[DFT-PBEsol] Ti2PdSi2 in P4/mbm, neutral missing Si atom, 30-atom cell, from the pure elements: ΔEf = 2.81 eV
[PET-OMat-S (machine-learned potential)] SnGe3 in R3m, neutral Ge-on-Sn antisite (site 1 of 2), 32-atom cell, Ge-rich: ΔEf = 0.09 eV
[DFT (LDA)] TaMo3Se6Te2 in P1, neutral missing Se atom (site 5 of 6), 24-atom cell, from the pure elements (remark: doubtful: it includes the strain energy of another functional's geometry): ΔEf = 3.19 eV
[r²SCAN+rVV10] RaB2PbO6 in R-3, neutral missing B atom, 30-atom cell, from the pure elements (remark: doubtful: it includes the strain energy of another functional's geometry): ΔEf = 10.43 eV
[DFT (r2SCAN)] HfZr2CrN4 in I-4m2, neutral Zr-on-Hf antisite, 32-atom cell, from the pure elements: ΔEf = -0.01 eV
[DFT-PBEsol] InAlP2 in Pmm2, neutral missing In atom (site 3 of 3), 24-atom cell, from the pure elements: ΔEf = 4.43 eV
[r²SCAN+SOC] ZrRuPdGa in I-4m2, neutral Ru on the Zr site, 32-atom cell, from the pure elements: ΔEf = 2.58 eV
[DFT (r2SCAN)] EuCuSb in P6_3/mmc, neutral Sb on the Cu site, 24-atom cell, from the pure elements: ΔEf = 1.09 eV
[DFT (r2SCAN)] Ca3Cu2Zn2P4 in P-3m1, neutral missing Ca atom (next to 6 Cu and 6 P), 33-atom cell, from the pure elements: ΔEf = 3.82 eV
[SevenNet-l3i5 (machine-learned potential)] Zn7S6Se in R3m, neutral S vacancy (site 2 of 6), 42-atom cell, from the pure elements: ΔEf = 3.91 eV
[hybrid DFT (HSE06)] Zn3Al2O6 in R3m, neutral missing Zn atom (site 2 of 3), 44-atom cell, from the pure elements (remark: doubtful: it includes the strain energy of another functional's geometry): ΔEf = 6.53 eV
[r²SCAN+SOC] BaPt2As2 in I4/mmm, neutral H in an interstitial position, 25-atom cell, from the pure elements (remark: doubtful: it includes the strain energy of another functional's geometry): ΔEf = -0.27 eV
[hybrid DFT (HSE06)] BaCaLa in P4/nmm, neutral Ca on the La site, 24-atom cell, from the pure elements (remark: doubtful: it includes the strain energy of another functional's geometry): ΔEf = 0.25 eV
[MACE-MPA-0 (machine-learned potential)] LaTeO4F in C2/m, neutral missing O atom (site 3 of 3), 28-atom cell, from the pure elements: ΔEf = 1.12 eV
[r²SCAN+SOC] TaPt in Pmma, neutral Ta vacancy (site 2 of 2), 24-atom cell, Ta-rich (remark: doubtful: it includes the strain energy of another functional's geometry): ΔEf = 2.39 eV
[rev-vdW-DF2] BaAuIn2Ge in I4mm, neutral In on the Au site, 25-atom cell, from the pure elements (remark: doubtful: it includes the strain energy of another functional's geometry): ΔEf = 1.06 eV
[DFT (r2SCAN)] BaPdCuSb2 in P4/nmm, neutral C in an interstitial position, 30-atom cell, from the pure elements: ΔEf = 2.95 eV
[DFT-PBEsol] LaMn2Rh3 in P6/mmm, neutral missing Mn atom, 36-atom cell, from the pure elements: ΔEf = 1.08 eV
[DFT (r2SCAN)] Y8SnSb3Te4 in R-3m, neutral Te on the Sb site, 32-atom cell, from the pure elements: ΔEf = -0.17 eV
[BLYP] In4Ga2P3As3 in Pm, neutral Ga on the In site (site 1 of 4), 24-atom cell, from the pure elements (remark: doubtful: it includes the strain energy of another functional's geometry): ΔEf = -0.64 eV
[DFT (r2SCAN)] Hf3GeN2 in P6_3/mmc, neutral missing Hf atom (6-fold site), 48-atom cell, from the pure elements (remark: doubtful): ΔEf = 2.50 eV
[DFT (r2SCAN)] Sc2ZrCoCu2Al3 in Amm2, neutral Cu on the Sc site, 36-atom cell, from the pure elements: ΔEf = 1.97 eV
[DFT (r2SCAN)] ZrPt5Zn4 in P4/mmm, neutral Pt self-interstitial, 40-atom cell, from the pure elements: ΔEf = 4.15 eV
[vdW-DF3-opt1] Hf4CN3 in C2/m, neutral missing Hf atom (site 4 of 4), 48-atom cell, from the pure elements (remark: doubtful: it includes the strain energy of another functional's geometry): ΔEf = 5.54 eV